Computed values

orthorhombic IrPtSi<sub>2</sub> in Pmc2<sub>1</sub>, orthorhombic, 1 + 1 superlattice by r2SCAN meta-GGA → mean distance from Ir to its 10 nearest neighbours 2.636 Å